DFT results

DFT (LDA) gives KSnS2 (space group R-3m) an energy of formation of -0.95 eV/atom.